calcium copper arsenide (CaCu2As2) (space group I4/mmm) by r²SCAN -> plasma frequency 3.95 eV, RMS Fermi velocity 5.55 ×10⁵ m/s, ρ0 × λ 18.8 ×10⁻¹⁶ Ω m², minimum plasma energy ħω_p 3.80 eV, largest principal plasma frequency 4.03 eV, figure of merit ρλ along the optimal transport axis 18.6 ×10⁻¹⁶ Ω m²
B2 CoAl (space group Pm-3m) by r²SCAN -> plasma frequency 4.28 eV, RMS Fermi velocity 6.75 ×10⁵ m/s, ρ0 × λ 19.5 ×10⁻¹⁶ Ω m²
Ni3Ir2Cu intermetallic (space group Fddd) by r²SCAN -> plasma frequency 3.37 eV, RMS Fermi velocity 2.33 ×10⁵ m/s, ρ0 × λ 11.5 ×10⁻¹⁶ Ω m², minimum plasma energy ħω_p 2.43 eV, largest principal plasma frequency 4.23 eV, figure of merit ρλ along the optimal transport axis 7.96 ×10⁻¹⁶ Ω m²
YIrAl4 (space group Cmcm) by r²SCAN -> plasma frequency 4.52 eV, RMS Fermi velocity 7.16 ×10⁵ m/s, ρ0 × λ 18.0 ×10⁻¹⁶ Ω m², minimum plasma energy ħω_p 2.71 eV, largest principal plasma frequency 5.60 eV, figure of merit ρλ along the optimal transport axis 11.5 ×10⁻¹⁶ Ω m²